Calculated properties

According to rVV10, a 2D form of InSb₂Se (R3m, No. 160) (number of layers: 3) (remark: doubtful) has an electron work function of 5.42 eV.
According to r²SCAN, a Pd_Al center in AlB₂ (P6/mmm, No. 191) (1 in every 24 substituted) has a unit-cell parameter a of 2.999 angstrom, a length of lattice vector c of 3.272 angstrom, an average distance from the impurity site to the 12 nearest atoms of 2.436 angstrom and a change in cell volume per atom of 0.470 %.
According to PET-MAD-S 1.6 (machine-learned potential), the (11-20) surface of SrAl2H2 (P-3m1) (6.8 Å film) has a surface formation energy of 1.00 J/m2.
According to r²SCAN, the (101) surface of CaCu4Zn4 (I4/m) (7.6 Å film) has a ⟨dNN⟩ of 2.484 angstrom, a film thickness t from the outermost nuclear positions of 5.970 angstrom and a minimum distance between any two atoms of 2.381 angstrom.
According to HSE06+D3(BJ), Bi₃Sb₉Se₁₀Cl₂Te₆ (P1, No. 1) (dopants far apart) (remark: doubtful: it includes the strain energy of another functional's geometry) has a pair binding energy (negative = bound) of -0.343 eV.
According to GGA-PBEsol, Zr₃RuFe₂ (P4/mmm, No. 123) has a unit-cell parameter a of 3.168 angstrom, a length of lattice vector c of 9.466 angstrom, a density of 8.500 g/cm3, a ⟨dNN⟩ of 2.730 angstrom and a minimum distance between any two atoms of 2.720 angstrom.
According to r²SCAN, a Zr_Ta center (next to 12 Co and 4 Ta) in TiTa₃Co₈ (P4̄m2, No. 115) (1 in every 6 substituted) has a ΔE_sub of -0.10 eV.
At the TASK level, PtS₂ (R3̄m, No. 166) shows a directionally averaged hole effective mass (harmonic mean) of 1.133 m_0.
At the PET-OMAD-S (machine-learned potential) level, CuZn₃Ga(010) (Cmcm, No. 63) (11.5 Å slab) shows a surface formation energy of 0.97 J/m2.
At the GGA-PBEsol level, Zr₅Cu₂Ga (I4/mmm, No. 139) shows an electronic density of states near the Fermi level (within about 0.4 eV) of 0.815 states/eV per atom.
According to N12, a P_S center in Cu₂GeSSe₂ (Cm, No. 8) (1 in every 6 substituted) has a calculated widest gap in the density of states around EF of 0.275 eV and a calculated HOMO-LUMO gap of 0.000 eV.
At the B3PW91 level, Sb substituting for S (3-fold site) in Al2S3 (I41md) (1 in 24) shows a calculated HOMO-LUMO gap of 1.583 eV, a total spin magnetic moment of the cell of 1 μ_B and a highest spin moment of any atom of 0.450 μ_B.
At the GGA-PBEsol level, CoTi₂S₄(001) (C2/m, No. 12) (10.2 Å slab) shows a surface formation energy of 1.73 J/m2.
At the HSE06 level, a V_S (q = 0) center (site 1 of 3) in ordered Mg₀.₅Cd₀.₅S₀.₇₅Se₀.₂₅ (R3m, No. 160) (32-atom host supercell) shows a calculated widest gap in the density of states around EF of 2.205 eV and a calculated HOMO-LUMO gap of 2.205 eV.
According to HISS, a Ni_Li center in LiSO₃F (C2/m, No. 12) (1 in every 8 substituted) has a calculated widest gap in the density of states around EF of 4.606 eV, a calculated HOMO-LUMO gap of 4.606 eV, a total spin magnetic moment of the cell of 1 μ_B and a highest spin moment of any atom of 0.936 μ_B.
At the LDA level, In substituting for Ge (site 3 of 3) in Ge5Si3 (P-4m2) (1 in 20) (remark: doubtful: it includes the strain energy of another functional's geometry) shows a ΔE_sub of 0.74 eV.
According to HSE06, Ga₂AlAs₃ (C222₁, No. 20) has a calculated widest gap in the density of states around EF of 1.829 eV and a calculated HOMO-LUMO gap of 1.829 eV.
At the GGA-PBEsol level, ZrTaC₂(010) (Pmmn, No. 59) (9.1 Å slab) shows an electronic density of states near the Fermi level (within about 0.2 eV) of 0.198 states/eV per atom.
At the r²SCAN level, a Ga_Nb center (3-fold site) in hexagonal perovskite Ba₅Nb₄O₁₅ (1 in every 4 substituted) shows a unit-cell parameter a of 5.755 angstrom, a length of lattice vector c of 11.93 angstrom, an average distance from the impurity site to the 3 nearest atoms of 1.940 angstrom and a change in cell volume per atom of -1.011 %.
At the r²SCAN level, BaSr₂Nb₂O₈ (R3m, No. 160) shows a conduction-band effective mass of 0.45 m_0.
At the HSE06 level, RbBaBr₃ (Pmmn, No. 59) shows a conduction-band effective mass of 0.38 m_0.
At the LDA level, a Hᵢ (q = 0) center in CaPdIn (P31m, No. 157) (27-atom host supercell) shows an electronic density of states near the Fermi level (within about 0.4 eV) of 0.517 states/eV per atom.
At the HSE06 level, ScTiCo₄Ga₆ (Amm2, No. 38) shows an E_form of -0.18 eV/atom.
At the r²SCAN level, a 2D form of ordered W₀.₂Mo₀.₈S₀.₈Se₁.₂ (Cm, No. 8) (number of layers: 2) shows a calculated band gap Eg of 1.22 eV.